Within rev-vdW-DF2, the rhombohedral Pb4SnSSe4(11-20) surface in R3m (film thickness 4.3 Å) is found to have a computed E_gap of 1.3 eV.

Within MS2, a sheet of PoBiBr in P3m1 (2 layers) is found to have a computed E_gap of 0.4 eV.